Calculated properties

Compound, Symmetry, Case, Method, Density of states within about 0.2 eV of the Fermi level [states/eV per atom], Mean Fermi velocity [10⁵ m/s], Energy relative to the unstrained cell [meV/atom], "Mean in-plane stress, positive in tension [GPa]"
Sn2GeSi, P3m1, +0.75% biaxial strain in the (11-20) plane, GGA-PBEsol, 0.269, 4.649, 0.837, 0.673